When a surface F atom (bonded to 2 Al; 2.4 Å below the adsorbate-free surface's top heavy atom) beside reacted BCl3 (split into BCl2 (on O) and Cl (on Al)) on amorphous Al2O3 surface with F at an areal density of 7.2 atoms/nm² (areal coverage of 0.90 per square nanometer) is calculated with r2SCAN on r2SCAN+rVV10 geometries (remark: one small patch, and a learned potential made the glass; the surface is metastable, as it has a lower form; other products may be lower), the ground-state q_Bader(F) is -0.90 e and the final-state Bader charge of F, including the core-hole charge is -0.08 e.